{"compound": "GaAl3N2As2", "space_group": "P3m1", "method": "GGA-PBEsol", "ΔE_f [eV atom⁻¹]": -0.36}
{"compound": "BN", "space_group": "Fmm2", "system": "[100], [010] shear strain component = +4.5%", "experimental value": "unstrained BN (hexagonal, P63/mmc): band gap = 5.8 eV (direct)", "method": "HISS", "computed electronic band gap [eV]": 5.27}
{"compound": "In2Ga2PAs3", "space_group": "P3m1", "system": "+3.6% uniaxial strain along [0001], other dimensions held", "method": "r²SCAN", "remark": "without LO-TO splitting", "top zone-centre optical mode [1/cm]": 309}
{"compound": "CsAlS2", "space_group": "C2/c", "method": "MACE-MPA-0 (machine-learned potential)", "remark": "without LO-TO splitting", "top zone-centre optical mode [1/cm]": 485}
{"compound": "Hf5C", "space_group": "R-3m", "method": "r2SCAN+D3(BJ)", "density [g/cc]": 12.97, "average nearest-neighbor distance ⟨d_NN⟩ [Å]": 2.687, "lattice parameter a [Å]": 3.219, "lattice parameter c [Å]": 38.72, "average distance from the Hf site to its first coordination shell [Å]": 3.026}
{"compound": "Ca3Sr3As4P2", "space_group": "P-62m", "method": "LDA", "V/N [Å³ per atom]": 26.2}
{"compound": "RbSeO4", "space_group": "P-1", "method": "HSE", "computed direct band gap [eV]": 5.741}
{"compound": "GdVO4", "space_group": "P4/nbm", "system": "-3% uniaxial strain along [110], other dimensions held", "method": "PBEsol+U", "computed electronic band gap [eV]": 2.38}